We ran r2SCAN+rVV10 on polar orthorhombic (Pca21) HfO2 with Be on 3.12% of the cation sites and compensating vacancies on 1.56% of the O sites ((111) film, εxx = εyy = 0%, single SQS cell (Hf31BeO63)) and found that its effective coordination number of Be is 3.0, its d_mean(Be), bond length is 1.565 angstrom, its effective coordination number of Hf is 6.7, its d_mean(Hf), bond length is 2.125 angstrom, its effective coordination number of O is 3.3 and its d_mean(O), bond length is 2.100 angstrom.
We ran r2SCAN+rVV10 on t-Hf0.5Zr0.5O2:Be (P42/nmc) with 9.38% Be on the cation sublattice and 4.69% charge-compensating V_O on the O sublattice (fully relaxed Zr15Hf14Be3O61 supercell, one special quasi-random structure) and found that its effective coordination number of Be is 3.5, its d_mean(Be), bond length is 1.624 angstrom, its effective coordination number of Hf is 6.5, its d_mean(Hf), bond length is 2.126 angstrom, its effective coordination number of Zr is 6.5 and its d_mean(Zr), bond length is 2.139 angstrom.
When t-Hf0.5Zr0.5O2:Be (P42/nmc) with 3.12% Be on the cation sublattice and 1.56% charge-compensating V_O on the O sublattice (fully relaxed Zr16Hf15BeO63 supercell, one special quasi-random structure) is calculated with r2SCAN+rVV10, the effective coordination number of Be is 3.9, the d_mean(Be), bond length is 1.667 angstrom, the effective coordination number of Hf is 6.5, the d_mean(Hf), bond length is 2.126 angstrom, the effective coordination number of Zr is 6.5 and the d_mean(Zr), bond length is 2.146 angstrom.
When a (111) rs-MgO/rs-BeO SL (layers alternately 2 and 1 cation planes thick, stress-free, Pc space group) is calculated with r2SCAN+rVV10 (remark: not checked against measurements; the rock-salt cell is probably only metastable; the rock-salt cell is far from its ideal form; functionals give different space groups), the effective coordination number of Be is 2.9, the largest deviation of Be from its ideal lattice site is 1.07 angstrom and the largest deviation of O from its ideal lattice site is 0.36 angstrom.
When a (111) rs-MgO/rs-BeO SL (4 cation planes alternating with 2, P1 cell under zero external stress) is calculated with r2SCAN+rVV10 (remark: not checked against measurements; the rock-salt cell is partly reconstructed; functionals give different space groups), the effective coordination number of Be is 3.6, the largest deviation of Be from its ideal lattice site is 1.18 angstrom and the largest deviation of O from its ideal lattice site is 0.89 angstrom.
When anatase TiO2 with 1 Be for Ti and 1 W for Ti in 8 formula units (lowest arrangement found, stress-free, space group P1) is calculated with r2SCAN+rVV10 (remark: not checked against measurements), the effective coordination number of Be is 3, the largest deviation of Be from its ideal lattice site is 0.87 angstrom, the average bond length at the W sites is 1.901 angstrom, the shortest W bond length is 1.819 angstrom, the effective coordination number of W is 5.7 and the largest deviation of W from its ideal lattice site is 0.07 angstrom.
When t-Hf0.5Zr0.5O2:Be (P42/nmc) with 3.12% Be on the cation sublattice and 1.56% charge-compensating V_O on the O sublattice (on a (001) polar-phase template at +2% epitaxial strain, in its own energetically favored orientation, one Zr16Hf15BeO63 quasirandom configuration) is calculated with r2SCAN+rVV10 (remark: the tetragonal cell is distorted, and is tetragonal only on average), the effective coordination number of Be is 3.8, the d_mean(Be), bond length is 1.659 angstrom, the effective coordination number of Hf is 6.1, the d_mean(Hf), bond length is 2.120 angstrom, the effective coordination number of Zr is 6.1 and the d_mean(Zr), bond length is 2.136 angstrom.
When rutile TiO2:Be (1 Be_Ti + 1 Be_i per 16 f.u.) (lowest-energy configuration in the search, zero-stress geometry, symmetry C2/m) is calculated with r2SCAN+rVV10 (remark: not checked against measurements; the rutile cell is partly reconstructed; the rutile cell can't hold a distortion that may lower it), the effective coordination number of Be is 3.8 and the largest deviation of O from its ideal lattice site is 0.27 angstrom.
We ran r2SCAN+rVV10 on polar orthorhombic (Pca21) ZrO2 with Be on 6.25% of the cation sites and compensating vacancies on 3.12% of the O sites (fully relaxed Zr30Be2O62 supercell, one special quasi-random structure) and found that its effective coordination number of Be is 3.0, its d_mean(Be), bond length is 1.562 angstrom, its effective coordination number of Zr is 6.6, its d_mean(Zr), bond length is 2.139 angstrom, its effective coordination number of O is 3.1 and its d_mean(O), bond length is 2.081 angstrom.
We ran r2SCAN+rVV10 on O-deficient, Be-doped monoclinic HfO2 (P21/c), 6.25% of cation sites holding Be and 3.12% of O sites empty for charge neutrality (fully relaxed Hf30Be2O62 supercell, one special quasi-random structure) and found that its effective coordination number of Be is 3.0, its d_mean(Be), bond length is 1.561 angstrom, its effective coordination number of Hf is 6.6, its d_mean(Hf), bond length is 2.119 angstrom, its effective coordination number of O is 3.1 and its d_mean(O), bond length is 2.067 angstrom.